Calculated properties

* rhombohedral Rb₂AuBr (space group R3m): DFT (PBEsol) hole eff. mass (directional harmonic avg.) 3.182 m₀, G_VRH 5.24 GPa, modulus of elasticity (Hill average) 13.78 GPa, elastic constant C11 16.45 GPa, elastic constant C12 9.39 GPa
* PbGe2Si3N8 (space group R-3m): GLLB-SC hole eff. mass (directional harmonic avg.) 1.042 m₀
* Al2B4As3PSb2 (space group Cm): DFT (r2SCAN) hole eff. mass (directional harmonic avg.) 0.251 m₀, max. Γ phonon freq. (computed cell) 666.3 cm^-1, mixing enthalpy with respect to P3m1 AlB₂P₂Sb and P3m1 AlB₂As₂Sb -22.15 meV/atom
* tetragonal BaAg₂F₈ (space group I422): MS0 (remark: doubtful) hole eff. mass (directional harmonic avg.) 3.420 m₀
* cubic RbBaHgBi (space group F4̄3m): WC hole eff. mass (directional harmonic avg.) 0.373 m₀
* orthorhombic BaCa₂F₆ (space group Immm): DFT (PBEsol) (remark: doubtful) hole eff. mass (directional harmonic avg.) 3.275 m₀
* Fr2RbBiH5F (space group I4mm): N12 hole eff. mass (directional harmonic avg.) 1.617 m₀
* trigonal Pb₂SrS₃ (space group P3̄m1): DFT-LDA hole eff. mass (directional harmonic avg.) 0.243 m₀